Simulation summary

[LDA] cubic Ga3Te4 (space group Fd-3m): E_form = -0.16 eV/atom
[r2SCAN] rhombohedral Bi2Se3 (space group R-3m) (remark: doubtful: it includes the strain energy of another functional's geometry): E_form = -0.42 eV/atom [experimental value: formation enthalpy -140.2 kJ/mol, or -0.2906 eV/atom (298 K)]
[PBEsol] trigonal Ta2HfC3 (space group P-3m1): E_form = -0.82 eV/atom
[PBE] orthorhombic CuSrO2: E_form = -1.72 eV/atom
[LDA] InAl4GaAs6 (space group P3m1) (remark: doubtful: it includes the strain energy of another functional's geometry): E_form = -0.38 eV/atom
[rVV10] monoclinic TeSe5 (space group C2): E_form = 0.00 eV/atom
[LDA] Nb3N5 (space group Cmcm) (remark: doubtful: it includes the strain energy of another functional's geometry): E_form = -1.43 eV/atom
[PET-MAD-S 1.6 (machine-learned potential)] tetragonal ordered Na0.25Li0.75GaS2 (space group P-4): E_form = -1.19 eV/atom
[MACE-MPA-0 (machine-learned potential)] rhombohedral ordered Cd0.5Zn0.5SnO3 (space group R3): E_form = -1.62 eV/atom
[PBE] monoclinic GeSiN2O (space group Cm): E_form = -0.97 eV/atom
[vdW-DF] orthorhombic Cu2MoTi (space group Pmn2_1): E_form = 0.17 eV/atom
[PBE+D3(BJ)] hexagonal Al2Bi2Cu2S3Cl8 (space group P6_3/m): E_form = -1.06 eV/atom